Calculated properties

r²SCAN+rVV10 run on MoLiCsO₄ [Cm] finished: heat of formation = -2.3 eV atom⁻¹
HSE06+D3 run on In₃AsSe₂S [R3m] finished: heat of formation = -0.5 eV atom⁻¹
r²SCAN+rVV10 run on CuLa₂Te₄ [P2₁/m] finished: heat of formation = -1.4 eV atom⁻¹
HSE06 run on Ga₂CuSi₂As₅ [C2] finished: heat of formation = -0.2 eV atom⁻¹
r²SCAN+rVV10 run on TlSbTe₂ [R-3m] finished: heat of formation = -0.2 eV atom⁻¹
r²SCAN+rVV10 run on Na2SnO2 [Pbca] finished: heat of formation = -1.6 eV atom⁻¹
PBEsol run on Pt₅YP [P4/mmm] finished: heat of formation = -0.8 eV atom⁻¹
r2SCAN run on KC4N3 [P-1] finished: heat of formation = 0.1 eV atom⁻¹
r2SCAN run on TlAs [P21/m] finished: heat of formation = 0.0 eV atom⁻¹
r2SCAN run on A15 BiNb₃ finished: heat of formation = 0.0 eV atom⁻¹
r²SCAN+rVV10 run on MgLaAsI₂ [P3m1] finished: heat of formation = -1.4 eV atom⁻¹
r²SCAN+D4 run on NeAs₂ [P6₃/mmc] finished: heat of formation = 0.0 eV atom⁻¹